Simulation summary

crystal & case & method & remark & log10 rate constant (cm3 molecule-1 s-1, 100 °C, high-P limit) & log10 rate constant (cm3 molecule-1 s-1, 200 °C, high-P limit) & log10 rate constant (cm3 molecule-1 s-1, 300 °C, high-P limit) & log10 rate constant (cm3 molecule-1 s-1, 400 °C, high-P limit) \\
\hline
gas-phase reaction Hf(MeCp)2(CH3)2 + cyclo[OSiH2OSiH2] → Hf(OSiH2OSiH2CH3)(MeCp)2(CH3) & second reactant: a molecular model of a siloxane ring of two Si; surface modeled: silica & transition-state theory with Eckart tunneling on r²SCAN-D4//ωB97X-D3(BJ) & not checked against measurements; overstated, as the saddle lies below the reactants & -18.3 & -18.0 & -17.7 & -17.5 \\